Calculated properties

hexagonal Ni5 Ta1 in P6̄2m, at the lattice parameters of VNi₅ by HSE06 => mean density of states in a window of roughly ±0.2 eV centred on E_F 0.512 states/eV per atom
cubic Cu1 F6 Te1 in Fm3̄m by r2SCAN => mean density of states in a window of roughly ±0.2 eV centred on E_F 0.194 states/eV per atom
hexagonal Ir1 Lu1 in P6₃/mmc by N12 => mean density of states in a window of roughly ±0.2 eV centred on E_F 1.003 states/eV per atom, mean carrier speed at the Fermi energy 3.442 10⁵ m/s
AlB2-type NbB2 in P6/mmm, -0.8% biaxial strain in the (10-10) plane by HSE06 => mean density of states in a window of roughly ±0.2 eV centred on E_F 0.278 states/eV per atom, mean carrier speed at the Fermi energy 9.914 10⁵ m/s, E_strain 2.384 meV/atom, average in-plane stress (tensile positive) -5.632 GPa
tetragonal Cu3 Ga2 Zn1 in P4/mmm by r2SCAN => mean density of states in a window of roughly ±0.2 eV centred on E_F 0.212 states/eV per atom, polarization-averaged intraband plasma energy 7.887 eV, basal-plane Drude plasma energy ħω_p 8.251 eV, Drude ħω_p (c-axis component) 7.104 eV, mean ρ_0 × λ over crystal directions 10.29 10⁻¹⁶ Ω m², basal-plane ρλ 9.325 10⁻¹⁶ Ω m²
tetragonal Ge1 Hf2 in I4/mcm, uniaxial [110] strain of -0.5% by OFR2 => mean density of states in a window of roughly ±0.2 eV centred on E_F 0.367 states/eV per atom, E_strain 0.451 meV/atom, tension-positive uniaxial stress -1.137 GPa
Cu3Au-type VIr₃ by LDA => mean density of states in a window of roughly ±0.2 eV centred on E_F 0.554 states/eV per atom, mean carrier speed at the Fermi energy 4.798 10⁵ m/s
cubic La2 Ni1 Zn1 in Fm3̄m by HISS => mean density of states in a window of roughly ±0.2 eV centred on E_F 0.565 states/eV per atom, mean carrier speed at the Fermi energy 5.254 10⁵ m/s